Calculated properties

Q: What does r²SCAN give for HfZrTaO6 (space group Cmcm, no. 63)?
A: The near-Fermi-level density of states (DOS, window half-width ≈ 0.4 eV) is 0.540 states/eV per atom and the ΔE relative to the I4mm configuration is 9.048 meV/atom.

Q: What does DFT-LDA give for PtNi3 (space group I4/mmm) (spins alternating (100) planes)?
A: The near-Fermi-level density of states (DOS, window half-width ≈ 0.4 eV) is 2.095 states/eV per atom and the maximum spin magnetic moment on a single atom is 0.000 Bohr magnetons.

Task: estimate the r²SCAN result for Rh3Co13 (space group Cmm2, no. 35) (remark: doubtful: it includes the strain energy of another functional's geometry).
Answer: formation energy per atom 0.0 eV per atom

Q: What does rVV10 give for Xe (space group P63/mmc, no. 194)?
A: The volume is 54 A^3/atom.

Task: estimate the MACE-MPA-0 (machine-learned potential) result for MgSn5Te6 (space group C2/m).
Answer: volume 32 A^3/atom

Q: What does PET-OMAD-S (machine-learned potential) give for MgAg2SiTeSe3 (space group Cm, no. 8) (ordering with Cm symmetry, 50% of pairs unlike)?
A: The configurational energy relative to the ordered Cm structure containing 67% unlike pairs is 78.00 meV/atom.

Task: estimate the HISS result for NbPt2Ni (space group I4/mmm).
Answer: calculated band gap Eg 0.0 eV

Q: What does GGA-PBEsol give for Ca2LaInSi (space group I4mm)?
A: The near-Fermi-level density of states (DOS, window half-width ≈ 0.2 eV) is 1.015 states/eV per atom.